First-principles data

r2SCAN on r2SCAN+rVV10 geometries run on bare Cu(111), C atom (in C6H6N; bonded to H and 2 C; one of 4 alike) of the adsorbed product of the step aniline → NHPh* + H* (aniline dissociates at a bond to H), coverage 1.14 per nm² (remark: the product may have lower forms) finished: Bader charge of C (ground state) = -0.10 e, Bader charge of C (with the core hole, counting its charge) = -1.28 e, adsorbate's gain of Bader electrons with the core hole (which overstates the charge transfer) = 0.62, range of the initial-state C 1s shifts over the like atoms (highest less lowest) = 0.30 eV